LaScCu₄ (space group Cmmm), Fe-for-Cu substitution (Fe_{Cu}), substitution level 1/16 by r2SCAN meta-GGA → ΔE_sub 1.06 eV
CoPt₂Cu₄ (space group P1) by GGA-PBEsol → D_calc 13.41 g cm⁻³, mean NN distance 2.527 angstrom, lattice parameter a 4.476 angstrom, lattice parameter b 4.503 angstrom, c-axis length 4.537 angstrom, average bond length from Pt to its 12 closest atoms 2.613 angstrom
RuCoCu, (10-10) film, about 9 Å thick, with Pt for the outermost Cu by r2SCAN meta-GGA → calculated band-gap energy 0.00 eV
Bi₂O₂Te (space group I4/mmm), Ge-for-Te substitution (Ge_{Te}), substitution level 1/5 by r2SCAN+SOC (remark: doubtful: it includes the strain energy of another functional's geometry) → ΔE_sub 1.76 eV
(110) Sc₅MnCu₄ surface (space group P4/mmm), 9.0-Å-thick slab by HSE06 hybrid DFT → average DOS within approximately ±0.2 eV of the Fermi level 0.599 states/eV per atom, spin polarization ratio near the Fermi energy -14.13 %, maximum local spin moment 3.746 μ_B
RuCo₅Cu₂ (space group Immm) by SevenNet-l3i5 (machine-learned potential) → bulk modulus B 230 GPa
epsilon-Fe, substitutional Sn impurity (Sn_{Fe}), substitution level 1/36 by MACE-MPA-0 (machine-learned potential) → ΔE_sub 1.39 eV
(010) HfNbTi₂C₄ surface (space group Cm), 7.8-Å-thick slab by r2SCAN+D3(BJ)-ATM → WF 3.79 eV
MgScNO (space group P4/mmm), neutral O-site vacancy (V_{O}), 32 atoms per supercell by r2SCAN meta-GGA → average nearest-neighbor outward relaxation at the defect site 0.024 angstrom, maximum displacement of a host atom from its unrelaxed position 0.048 angstrom
NbAu₂ (space group Cmcm) by OFR2 → average DOS within approximately ±0.4 eV of the Fermi level 0.606 states/eV per atom
zinc blende AlP, Mo-for-Al substitution (Mo_{Al}), substitution level 1/27 by RS-DDH → maximum local spin moment 0.802 μ_B
(100) V₂WSi₂ surface (space group P4/mbm), 19.3-Å-thick slab by N12 → WF 4.39 eV